Calculated properties

When YCu2GeAs in I4mm (on the lattice of YRu2GeAs) is calculated with MACE-MPA-0 (machine-learned potential), the lowest optical-branch frequency at the BZ center (negative for an imaginary mode) is -72.15 cm^-1. We ran r²SCAN on Rb2KTlI4 in P2/m (+2.4% uniaxial strain along [100], other dimensions held) and found that its lowest optical-branch frequency at the BZ center (negative for an imaginary mode) is 24.46 cm^-1, its average electronic part of the relative permittivity is 3.079 and its isotropically averaged refractive index n(λ → ∞) is 1.755.